formula; space group; functional; result; experiment
LiBaIrH6; R3m; HSE06 hybrid DFT; calculated least direct gap 4.51 eV; -
Na3TaTe4; I-43m; r2SCAN+rVV10; calculated least direct gap 1.04 eV; -
AgC2N2Tl; P4/mmm; HSE06 hybrid DFT; calculated least direct gap 3.24 eV; -
HgSe3Si; C2221; r2SCAN+rVV10; calculated least direct gap 1.56 eV; -
half-Heusler BiLiMg; F-43m; HSE06 hybrid DFT; calculated least direct gap 1.12 eV; band gap 0.4 eV (antifluorite type)
Na2P2Si; Ibam; r2SCAN meta-GGA; calculated least direct gap 1.55 eV; -
TlLaO2; R-3m; HSE06 hybrid DFT; "calculated least direct gap 2.76 eV; density 8.04 g/cm³; energy above competing phases 129 meV/atom"; -
BrH4Li3N2; C2; HSE06+D3; "calculated least direct gap 5.52 eV; density 2.30 g/cm³"; -
H7K4P3; R3; HSE06 hybrid DFT; calculated least direct gap 3.89 eV; -
Cs2PtHg; R3m; r2SCAN meta-GGA; calculated least direct gap 1.29 eV; -
Mo2S9TeZr3; P312; r2SCAN+rVV10; calculated least direct gap 0.53 eV; -
Cs2PdICl5; I4mm; HSE06 hybrid DFT; calculated least direct gap 1.50 eV; -
beta-salt of tartar; -; HSE06 hybrid DFT; "calculated least direct gap 5.52 eV; density 2.38 g/cm³"; K2CO3 (monoclinic, P21/c): density 2.43 g/cm³ (given as specific gravity)
CsO2Tl; C2/c; r2SCAN meta-GGA; calculated least direct gap 2.30 eV; -
Al2CuKSe4; Ama2; HSE06 hybrid DFT; calculated least direct gap 2.73 eV; -
Ba3AsN; Pnma; HSE06 hybrid DFT; calculated least direct gap 1.10 eV; -